According to GGA-PBEsol, Cs3AgO (P63/mmc) has an enthalpy of formation of -0.6 eV atom⁻¹. At the r²SCAN level, MgBeZn₂O₄ (I4̄2m, #121) shows an enthalpy of formation of -2.3 eV atom⁻¹. According to HSE, Sr₂TaN₃ (C2/c, #15) has an enthalpy of formation of -1.2 eV atom⁻¹. At the r²SCAN level, Co₂GaGe₂ (P3̄m1, #164) shows an enthalpy of formation of -0.1 eV atom⁻¹.